Within r2SCAN meta-GGA, LiYbCu2P2 (P-3m1) (remark: doubtful) is found to have a density of states within about 0.4 eV of the Fermi level of 1.871 states/eV per atom. Within r²SCAN+rVV10, the (100) orthorhombic AsIrZr surface (Imm2, #44) (8.3 Å thick) (remark: doubtful: it includes the strain energy of another functional's geometry) is found to have a surface energy of 2.03 J/m². Within HSE06 hybrid DFT, a palladium substitutional on aluminum (PdAl) in CsCl-type AlIr (substitution level 1/16) is found to have a density of states within about 0.4 eV of the Fermi level of 0.146 states/eV per atom. Within HSE06 hybrid DFT, the (11-20) trigonal AsO6PbV surface (P312, #149) (10.0 Å thick) is found to have a calculated smallest direct gap of 2.933 eV. A cadmium substitutional on aluminum (CdAl) in β-cobalt aluminide (substitution level 1/16) was studied in r²SCAN+SOC, where its density of states within about 0.4 eV of the Fermi level equals 0.401 states/eV per atom. The (110) surface of LaYInGa (P4mm) (5.2 Å film) was studied in HSE06 hybrid DFT, where its calculated band gap equals 0.00 eV. Within SevenNet-l3i5 (machine-learned potential), a neutral Ni vacancy (site 1 of 4) in Ni7Ge4 (P-6m2) (33-atom cell, Ni-rich) is found to have a defect formation energy of 0.06 eV. the (101) tetragonal Br6SeTl2 surface (I4/m, #87) (5.9 Å thick) was studied in DFT-LDA, where its ionization potential equals 6.92 eV. Within DFT (PBEsol), a (001) film of As2GeNi5 (≈11-Å-thick layer with the outermost As substituted by P, indices in the ordered crystal's lattice basis) is found to have a work function of 5.27 eV. Within HISS, trigonal Al9CuNi2Pt3 (P3m1, #156) is found to have a density of states within about 0.4 eV of the Fermi level of 0.156 states/eV per atom. Within r²SCAN+rVV10, a cadmium substitutional on magnesium (CdMg) (next to 4 Mg and 12 Ni) in rhombohedral Mg3Ni8Y (R3m, #160) (substitution level 1/12) is found to have a substitution energy of 0.50 eV. Sn3Ge4 (P-1) was studied in BEEF-vdW, where its density of states within about 0.4 eV of the Fermi level equals 0.077 states/eV per atom.